r²SCAN gives an O atom (bonded to 2 Ga and 1 Zn; 3.81 Å from the defect) at interstitial H (charge -1; as H on metal; nearest metals Zn at 1.6 Å, Zn at 1.9 Å, Ga at 2.2 Å, Ga at 3.0 Å and Ga at 3.1 Å) in amorphous GaZnO_x (Ga/Zn = 1/1) (remark: not checked against measurements; a learned potential made the glass; usually not the lowest form at this charge; without the cell's charged background, about 0.2 eV higher per unit of positive charge; with the core hole its sign may differ) an O 1s binding energy shift in the initial-state approximation, relative to the O mean in the pristine film of 0.05 eV and a defect-induced initial-state shift in the O 1s binding energy of the same atom of -0.05 eV.

r2SCAN+rVV10 gives a free-standing (0001) film of 6 cation layers cut from layered hexagonal (P63/mmc) ZnO (clean slab, indexed to a 3.4 × 3.4 × 4.4 Å bulk cell) (remark: not checked against measurements; the k-mesh can miss a band edge) an electron affinity (EA) based on the bulk conduction band edge, averaged over the top and bottom surfaces of 4.27 eV.

r²SCAN predicts that an O atom (bonded to 2 In and 2 Zn; 3.59 Å from the defect) at an O vacancy (charge 0; the missing O was bonded to 2 In and 2 Zn; nearest metals Zn at 1.7 Å, In at 2.0 Å, In at 2.1 Å, Zn at 2.4 Å and In at 3.2 Å) in amorphous indium gallium zinc oxide with an atomic ratio of In:Ga:Zn = 1:1:2 (remark: such values missed their lab check; a learned potential made the glass) has a NQCC C_Q for ¹⁷O of -2.06 MHz and an EFG tensor asymmetry of 0.57.

optB88-vdW//rev-vdW-DF2 gives the decomposition of surface-bound SiH3F to surface-bound SiH3 and fluorine adatom on Mo(321) (remark: the same calculation in rev-vdW-DF2 missed its lab check; it probably has a faster way to split; only an estimate, as no saddle converged) an activation energy from the adsorbed reactant of 0.61 eV and an Ea,app (from the gas-phase reactant) of -1.52 eV.

r²SCAN gives H interstitial in amorphous In-Ga-Zn-O (In:Ga:Zn = 3:2:1) (174-atom supercell, sample 5) (remark: a learned potential made the glass; the activation energy is too high, to judge by measurements) a minimax barrier for long-range diffusion starting at the lowest-energy site, charge state +1 of 0.96 eV.

HSE06 predicts that an N vacancy near the interface of Al0.25Ga0.75N strained in-plane to the GaN(0001) lattice (d = 3.5 Å into Al0.25Ga0.75N from interface 1, (0001) Ga-face of GaN abutting Al0.25Ga0.75N, NN: 1 Al + 3 Ga) (remark: one site in one model) has a net spin moment of the cell at charge +2 of 1 Bohr magnetons, a smallest Ga-Ga interatomic distance across the vacant site (charge state +2) of 3.49 Å and a Hirshfeld spin population of the most spin-polarized atom, Ga, charge state +2 of 0.16 Bohr magnetons.

scalar-relativistic r2SCAN gives an isolated pair of neutral O and Te atoms (lowest electronic state found, spin-unrestricted) a S² expectation value at an internuclear distance of 1.1 Å of 2.01, a S² expectation value at an internuclear distance of 1.2 Å of 2.01, a S² expectation value at an internuclear distance of 1.3 Å of 2.01, a S² expectation value at an internuclear distance of 1.4 Å of 2.01, a S² expectation value at an internuclear distance of 1.5 Å of 2.01 and a S² expectation value at an internuclear distance of 1.6 Å of 2.01.

HSE06 (partly with r2SCAN force constants) + T-matrix and Boltzmann transport gives Ti in an interstitial position in 3C-SiC (F-43m, cubic) (charge +4, defect conc. 1E20 cm-3, w/o free-carrier scattering) (remark: the same calculation in r2SCAN missed its lab check on dopants that give free carriers; the defect's scattering is probably a little low; may not be converged in the phonon mesh; from a small supercell, whose images affect the defect strongly) a reduction in lattice thermal conductivity at 300 K of 57 % and a 1/κ_defective − 1/κ_pristine at 300 K of 2.4 m K/kW.

r2SCAN+rVV10 predicts that the reaction Zr(NMe2)4 → C8H23N4Zr* + H* (by C-H scission; Zr(NMe2)4 = tetrakis(dimethylamido)zirconium) at a full inhibitor layer of butanethiol (bound by BuSH → C4H9* + S* + ½ H2; 2.7 per nm²), less one molecule per cell, on bare W(110) (1.48 nm² cell) (remark: other bonds change too) has a reacting C–H bond distance at the saddle point of 1.47 Å, a reacting H–W bond distance at the saddle point of 1.84 Å and a reacting C–W bond distance at the saddle point of 2.45 Å.

ωB97X-D3(BJ) predicts that gaseous Ir(hfac)(CO)⁺ (doublet, cation of: carbonyl(hexafluoroacetylacetonato)iridium) has a ZPE correction of 2.110 eV.

transition-state theory on rev-vdW-DF2//r2SCAN+rVV10 predicts that the reaction MoF6 → MoF4* + F* + F* (in which further bonds part too) on clean TiC(100) surface (1.21 nm² supercell, gas pressure 10 Pa) (remark: this method missed its lab check on sticking probabilities; a lower path may exist; other bonds change too; the saddle covers only part of the step; the saddle may be that of another motion) has a log10 of the site-normalised net rate (s⁻¹) at 150 °C, parallel reactions not considered of 4.2, a log10 of the site-normalised net rate (s⁻¹) at 250 °C, parallel reactions not considered of 4.2, a log10 of the site-normalised net rate (s⁻¹) at 350 °C, parallel reactions not considered of 4.2 and a log10 of the site-normalised net rate (s⁻¹) at 450 °C, parallel reactions not considered of 4.1.

rev-vdW-DF2//r2SCAN+rVV10 predicts that ClF3 on amorphous Al2O3 with 7.2 OH/nm² (undissociated, 0.90 molecules/nm²) (remark: not checked against measurements; one small patch, and a learned potential made the glass; the surface is metastable, as it has a lower form; at best metastable, as a reacted form is lower in r2SCAN+rVV10) has an electronic adsorption energy ΔE_ads, exothermic negative of -1.18 eV.